DFT results

- the Σ5 (310)[001] symmetric tilt grain boundary in bcc Mo, pulled along its normal at 0 K with the lateral lattice held, 26-site bicrystal 3.2 Å across at its narrowest with boundaries 13 Å apart, 450 eV cutoff, strain counted from the clean bicrystal's length: r2SCAN meta-GGA distance between the Mo-Mo neighbours that the load stretches most (at the highest stress) 2.97 Å, radius of the largest void, to the nearest nucleus (at the highest stress) 2.2 Å, largest lateral slip between neighbouring atoms (at the highest stress) 0.1 Å